Pb<sub>3</sub>GeTe<sub>8</sub> (space group No. 89)
functional: hybrid DFT (HSE06)
remark: doubtful: the cell and its end members may not have kept one structure
mixing energy relative to PbTe<sub>2</sub> and GeTe<sub>2</sub> in the I4/mcm structure: 8.048 meV per atom